Simulation summary

Crystal & Space group & Method & Remark & Result \\
\hline
Mn4Ir2Pd4Si & I4mm & r²SCAN & - & maximum local moment m_max 3.94 Bohr magnetons; magnetisation μ_0M 0.00 T; absolute value of the spin polarization at E_F 0.00 %; energetic preference for ferromagnetism over the lowest-lying alternative ordering -213.2 meV per magnetic atom \\
FeGaAlRhO6 & R3 & r2SCAN+U & - & maximum local moment m_max 3.93 Bohr magnetons; magnetisation μ_0M 0.60 T; energetic preference for ferromagnetism over the lowest-lying alternative ordering 1 meV per magnetic atom \\
LiAgFeNbO5 & C2 & r²SCAN & - & maximum local moment m_max 3.58 Bohr magnetons; magnetisation μ_0M 0.00 T; energetic preference for ferromagnetism over the lowest-lying alternative ordering -378 meV per magnetic atom \\
Mo3N4 & Pbcm & r²SCAN & - & maximum local moment m_max 0.77 Bohr magnetons; magnetisation μ_0M 0.00 T; absolute value of the spin polarization at E_F 0.00 %; energetic preference for ferromagnetism over the lowest-lying alternative ordering -57 meV per magnetic atom \\
FeCrO3 & R-3 & r2SCAN+U & - & maximum local moment m_max 3.90 Bohr magnetons; magnetisation μ_0M 0.47 T; energetic preference for ferromagnetism over the lowest-lying alternative ordering -143 meV per magnetic atom \\
Ca2MnO3 & R3m & r²SCAN & - & maximum local moment m_max 3.72 Bohr magnetons; magnetisation μ_0M 0.00 T; energetic preference for ferromagnetism over the lowest-lying alternative ordering -96.1 meV per magnetic atom \\
Sc3B & P-6m2 & r²SCAN & the magnetic order is undecided & maximum local moment m_max 0.46 Bohr magnetons; magnetisation μ_0M 0.25 T; absolute value of the spin polarization at E_F 11 %; energetic preference for ferromagnetism over the lowest-lying alternative ordering 0.0 meV per magnetic atom \\
TiFe2ZnC2 & P63/mmc & r²SCAN & - & maximum local moment m_max 1.33 Bohr magnetons; magnetisation μ_0M 0.00 T; absolute value of the spin polarization at E_F 0.00 %; energetic preference for ferromagnetism over the lowest-lying alternative ordering -33 meV per magnetic atom \\